compound, symmetry, case, functional, remark, enthalpy of formation [eV per atom]
Hf₃Fe₂Ni, I4/mmm, "ordering with I4/mmm symmetry, 67% of pairs unlike", HSE06, doubtful: it includes the strain energy of another functional's geometry, 0.01
B₄NP₂Sb, Pm, -, HSE06, doubtful: it includes the strain energy of another functional's geometry, 0.15
VReSe₃Te, Pm, -, vdW-DF2, doubtful: it includes the strain energy of another functional's geometry, -0.19
La2NiCu, P4/mmm, -, PBEsol, -, -0.14
Fe5Pt4Mn, P4/mmm, -, PBEsol, -, -0.08
La5PAs4, Immm, -, PBEsol, -, -1.54
Sc₂MnRh₃, Cmmm, -, PET-OMat-S (machine-learned potential), -, -0.74
In7AlAs2Sb6, Pm, -, r2SCAN, -, -0.27